cubic Laves phase NbCr$_{2}$ / LDA (VWN) / density of states within about 0.4 eV of the Fermi energy 1.162 states/eV per atom
MoPt$_{5}$Cu$_{4}$ [P4/mmm, #123], palladium incorporated on the platinum sublattice (Pd$_\text{Pt}$) (site 2 of 3), Pd doping level: 10% / DFT-LDA / density of states within about 0.4 eV of the Fermi energy 0.879 states/eV per atom
Ca$_{4}$Zn$_{3}$Cd [Fmmm, #69] / N12 / density of states within about 0.4 eV of the Fermi energy 0.695 states/eV per atom
CaIrSn [P31m, #157] / HSE06 hybrid DFT / density of states within about 0.4 eV of the Fermi energy 0.351 states/eV per atom
RuCo3CuAl3 [P4mm] / HSE12s / density of states within about 0.4 eV of the Fermi energy 0.271 states/eV per atom / spin polarization near the Fermi level -19.66 % / maximum local spin moment 2.384 μ_B
ZrNi$_{5}$Zn$_{7}$ [C2, #5], neutral zinc vacancy (V$_\text{Zn}$) (next to 5 Ni, 8 Zn and 1 Zr), 26 atoms/cell / OFR2 / density of states within about 0.4 eV of the Fermi energy 0.591 states/eV per atom
Ag$_{2}$CuAl$_{4}$ [Imm2, #44], neutral silver vacancy (V$_\text{Ag}$) (next to 2 Ag, 9 Al and 1 Cu), 35 atoms/cell / r2SCAN meta-GGA / density of states within about 0.4 eV of the Fermi energy 0.326 states/eV per atom
Mo$_{2}$W$_{3}$Al [Cm, #8] / HSE06 hybrid DFT / density of states within about 0.4 eV of the Fermi energy 0.392 states/eV per atom / polycrystalline shear modulus in the Voigt-Reuss-Hill approximation 135.6 GPa / E$_{Hill}$ 347.6 GPa / highest zone-center phonon frequency of the computed cell 333.0 cm⁻¹ / Poisson's ratio (Hill) 0.281 / polycrystalline P-wave velocity 5.691 km/s